{"formula": "B2 CsBr", "xc": "GGA-PBEsol", "conduction-band effective mass [m_0]": 0.30}
{"formula": "AgNaCl2", "sg": "#123", "case": "(1+1) SL", "xc": "GGA-PBE", "Debye temperature ΘD from the average sound velocity [K]": 211.8}
{"formula": "TiSrO3", "sg": "#99", "xc": "GGA-PBE", "calculated density [g/cm^3]": 4.971, "average nearest-neighbour interatomic distance [Å]": 2.073, "cell parameter a [Å]": 3.926, "mean Sr–neighbor distance (12 nearest neighbors) [Å]": 2.790, "measured": "TiSrO3 (Pm-3m): density 5.1 g/cm³ (synthetic, specific gravity)"}
{"formula": "PtPdSi2", "sg": "#11", "case": "(1+1) SL", "xc": "MACE-MPA-0 (machine-learned potential)", "Debye temperature ΘD from the average sound velocity [K]": 348.3}
{"formula": "ordered MgTe0.5Se0.5", "sg": "#129", "case": "(2+2) SL", "xc": "GGA-PBEsol", "cell volume per atom [A^3/atom]": 23.5}
{"formula": "BiSbTe3", "case": "two-dimensional crystal, bilayer, one layer rotated by 180°, Te directly above Te", "xc": "PBE+D3(BJ)", "cell parameter a [Å]": 4.284, "average nearest-neighbour interatomic distance [Å]": 3.050, "separation of the outermost nuclei along the surface normal [Å]": 18.76, "center-to-center interlayer distance [Å]": 11.26}
{"formula": "ordered In0.5Ga0.5S", "case": "two-dimensional crystal", "xc": "PBE+rVV10L", "remark": "doubtful", "CBM depth below vacuum [eV]": 4.62}
{"formula": "Sb2Se3", "case": "two-dimensional crystal, 2L, θ = 180°, Se aligned over a deeper Se atom", "xc": "PBE+D3(BJ)", "interlayer binding energy of the bilayer [J m⁻²]": 0.389}
{"formula": "Mn2Fe2CoNi", "sg": "P4mm", "case": "1 + 1 superlattice", "xc": "PET-OMat-S (machine-learned potential)", "K0 [GPa]": 101}
{"formula": "ZrC", "sg": "#186", "xc": "GGA-PBEsol", "electronic DOS in a window of about ±0.4 eV centered on the Fermi energy [states/eV per atom]": 0.103}
{"formula": "cubic BaCl2", "sg": "Fm-3m", "xc": "LDA", "remark": "doubtful: it includes the strain energy of another functional's geometry", "ΔEf [eV atom⁻¹]": -2.77, "measured": "BaCl2 (Pnma): formation enthalpy -860 kJ/mol (standard enthalpy, from Born-Haber cycle data)"}
{"formula": "NiCoAsP", "sg": "#156", "case": "(3+3) SL", "xc": "GGA-PBEsol", "electronic DOS in a window of about ±0.4 eV centered on the Fermi energy [states/eV per atom]": 0.624}